Task: estimate the r²SCAN+rVV10 result for a surface Hf atom (bonded to 6 O; 0.9 Å below the adsorbate-free surface's top heavy atom) beside reacted Cl2 (split into Cl (on Hf) and Cl (on O)) on clean (001) face of HfO2 in the monoclinic phase (surface coverage 0.95 nm⁻²) (remark: the surface is metastable, as it has a lower form; other products may be lower).
Answer: length of the shortest hafnium–oxygen bond 1.97 Å and longest Hf–O bond 2.35 Å